PtAu3 (C2/m), +1.2% biaxial strain in the (001) plane by DFT-r2SCAN → DOS within ~0.2 eV of EF 0.350 states/eV per atom, average Fermi velocity 8.472 10⁵ m/s, strain energy Es 1.377 meV per atom, mean in-plane stress (negative in compression) 1.183 GPa
AuCu2Mg (P4/mmm), lattice fixed to that of AuAgCu2 by OFR2 → DOS within ~0.2 eV of EF 0.321 states/eV per atom, average Fermi velocity 9.365 10⁵ m/s
ordered GeS1.5Te0.5 (Pm), lattice fixed to that of Hf2S3Te by BEEF-vdW → DOS within ~0.2 eV of EF 0.250 states/eV per atom
AgAu2SrZn2 (P-3m1) by WC → DOS within ~0.2 eV of EF 0.326 states/eV per atom
ordered In0.5Ga0.5Sb0.25As0.75 (P3m1) by rSCAN → DOS within ~0.2 eV of EF 0.021 states/eV per atom
SrCu4Ag (F-43m) by DFT-HSE06 → DOS within ~0.2 eV of EF 0.501 states/eV per atom
ordered Mg0.5Cd0.5Pd (Fm-3m) by DFT (LDA) → DOS within ~0.2 eV of EF 0.404 states/eV per atom, average Fermi velocity 7.997 10⁵ m/s
GeZr3 (Pm-3m) by DFT-PBEsol → DOS within ~0.2 eV of EF 1.144 states/eV per atom, average Fermi velocity 3.601 10⁵ m/s, Drude plasma energy ħω_p averaged over directions 4.943 eV, ⟨ρλ⟩ (orientational average) 9.004 10⁻¹⁶ Ω m²
AuCuSn (F-43m), lattice fixed to that of CuInSn by DFT-PBEsol → DOS within ~0.2 eV of EF 0.382 states/eV per atom, average Fermi velocity 11.03 10⁵ m/s
RuV2 (P-3m1) by optB88-vdW → DOS within ~0.2 eV of EF 0.607 states/eV per atom
Ba2CuS3 (Immm) by DFT-PBEsol → DOS within ~0.2 eV of EF 0.111 states/eV per atom
Bi3Ga2In (I-4m2), lattice fixed to that of InGa2Sb3 by revTPSS → DOS within ~0.2 eV of EF 0.083 states/eV per atom
AlFe3V2 (P4/mmm) by AM05 → DOS within ~0.2 eV of EF 0.883 states/eV per atom, spin polarisation near the Fermi level 53.54 %, maximum site-projected spin moment 0.922 Bohr magnetons
BiCuLi2 (F-43m) by BLYP → DOS within ~0.2 eV of EF 0.051 states/eV per atom
Cu3Au-type MnNi3 by optB88-vdW → DOS within ~0.2 eV of EF 1.091 states/eV per atom, average Fermi velocity 2.457 10⁵ m/s, spin polarisation near the Fermi level 4.85 %, maximum site-projected spin moment 3.166 Bohr magnetons; vs experimental value: ordered moment 3.18 μB (powder, for Mn, ordered, W = 0.905, neutron diffraction)
MoPd2 (Cmcm) by optB88-vdW → DOS within ~0.2 eV of EF 0.586 states/eV per atom